Formula	Space group	System	Theory	Remark	Result	measured
AuCu5	-	(001) film, about 13 Å thick ({111} on the underlying cubic axes)	DFT (PBE)	-	cell parameter a 2.711 Å; lattice parameter b 4.535 Å; mean NN distance 2.579 Å; out-of-plane distance between the outermost atoms 10.79 Å	-
A-Gd₂O₃	-	(0001) slab, thickness t = 5.8 Å	rigid-ion Morse (force field)	-	surface energy 0.6 J/m^2	-
IrCo₂	P3̄m1	neutral H interstitial, Ir-rich limit, 27-atom supercell	DFT (PBEsol)	not the ground state	ΔE_f -0.3 eV	-
Sn₂AuAg₄In₅	Cm	-	DFT (r2SCAN)	-	V/N 22 Å³ per atom	-
InGaSe2	P63mc	sheet, 3 layers	SCAN	-	theoretical lowest direct band-gap energy E_dir 1.099 eV	-
InGaAs₂	P3m1	(112̄0) slab, thickness t = 4.1 Å	DFT (PBEsol)	-	mean NN distance 2.447 Å; vertical distance between the film's topmost and bottommost nuclei 2.784 Å; shortest interatomic contact 2.399 Å	-
SnSiGe₂	P6₃mc	(101̄0) slab, H-terminated 14.3 Å slab	DFT (PBE)	-	CBM depth below vacuum 4.0 eV	-
IrTe₂	Pa3̄	neutral Ir-site vacancy, cell size N_atoms = 24	optB88-vdW	-	average DOS within approximately ±0.4 eV of the Fermi level 0.522 states/eV per atom	-
NiCuSi	F4̄3m	-	DFT (PBE)	-	average DOS within approximately ±0.2 eV of the Fermi level 0.484 states/eV per atom; Fermi-surface average of v_F 8.145 10⁵ m/s	-
GaAlN₂	C222	neutral interstitial N, biaxially strained by -1.5% in the (110) plane ({100} in cubic notation), cell of 32 atoms	DFT (PBEsol)	-	net spin magnetic moment per cell 1 Bohr magnetons; maximum local spin moment 0.283 Bohr magnetons	-
hexagonal NiSe	P6₃/mmc	-	DFT (LDA)	-	cell parameter a 3.621 Å; c-axis length 5.041 Å; volumetric mass density 7.987 g/cm3; mean NN distance 2.441 Å; shortest interatomic contact 2.441 Å	a = 3.658, c = 5.354 Å (NiAs type), density 7.2 g/cm³ (hexagonal, 298 K)
In₃Ga₃SbAs₅	Cm	-	DFT (PBEsol)	-	polycrystalline longitudinal elastic wave velocity v_l 4.227 km/s; transverse wave speed c_T in a polycrystalline solid 2.347 km/s; θ_D from elastic constants 261.6 K	-